Task: estimate the r2SCAN result for Ti₂PtPdSi₂ in Pmn2₁ (+2.4% uniaxial strain parallel to [001]).
Answer: longest distance from Ti to its first shell of neighbours 3.371 Å and mean transverse strain -0.697 %

Q: What does PBE give for BaPbTi₂O₆ in Pmm2 (-3% (100) biaxial strain)?
A: The longest distance from Ti to its first shell of neighbours is 2.020 Å and the strain normal to the (100) plane is 2.274 %.